Calculated properties

## LiPrGe2 (Pnma), (001) surface, ending in Ge over Li
r2SCAN results
direction-averaged surface stress (tensile positive): -0.1 N/m

## CsTmZnTe3 (cesium thulium zinc telluride) (Cmcm), (010) surface plane, terminated by Cs over 2 Te
r2SCAN+rVV10 results
remark: 4f levels left out
direction-averaged surface stress (tensile positive): -0.1 N/m